DFT results

r²SCAN gives CaSc5O3 [P-3m1, trigonal] a largest atomic moment of 0.34 μB, a magnetisation of 0.00 T, a size of the spin polarisation at Fermi level of 0.0 % and a lead of parallel spins over the best other order of -4 meV per magnetic atom.
GGA-PBE predicts that ordered Ta1.5Nb1.5Sn [R-3, rhombohedral] has a density of 11.69 g/cm³, a cohesive energy of 6.57 eV/atom and a states at Fermi level of 1.49 per eV per atom.
HSEsol gives CsBiTe2 [R-3m, rhombohedral] a formation energy of -0.68 eV/atom.
r²SCAN gives Ti3Ni4 [P-6m2] a density of 7.04 g/cm³, an energy above competing phases of 162 meV/atom, a cohesive energy of 4.92 eV/atom and a states at Fermi level of 0.86 per eV per atom.
r²SCAN predicts that NbPtB [Cmcm] has a shear modulus of 134.2 GPa.
r2SCAN+U predicts that CsCr2F6 [C2, monoclinic] has a volume of 18.2 Å³/atom.
r²SCAN gives NaScTi2O6 [R3, rhombohedral] a density of 3.88 g/cm³, an energy above competing phases of -3 meV/atom and a cohesive energy of 6.44 eV/atom.
DD-r2SCANH with spin-orbit coupling predicts that Tl2ZnSiSe4 [I-42m, tetragonal] has a theoretical band gap of 1.08 eV.